First-principles data

* AuCuRuV (Pmmm, orthorhombic): PBEsol density of electronic states g(E) within roughly 0.2 eV on either side of the Fermi level 0.645 states/eV per atom, DOS spin polarization near EF 41.64 %, modulus of rigidity (Hill average) 82.02 GPa, Young's modulus E in the Hill approximation 218.9 GPa, largest atomic spin magnetic moment 0.985 μ_B, ν_VRH 0.334
* Pd2In3 (P-3m1), +1% uniaxial strain along [11-20]: HISS density of electronic states g(E) within roughly 0.2 eV on either side of the Fermi level 0.218 states/eV per atom, elastic strain energy 0.633 meV per atom, tension-positive uniaxial stress 1.129 GPa
* ScBN2 (P2/m): r2SCAN formation energy from the elements -0.57 eV/atom
* CuSrBaAs2 (Cmc21, orthorhombic), +1.5% shear, axes [001] and [010]: PET-MAD-S 1.6 (machine-learned potential) (remark: doubtful: it relaxed to a cell whose proportions differ from the given one's by over 8%) minimum optical phonon frequency ω_min at the Γ point (imaginary modes negative) -64.36 cm⁻¹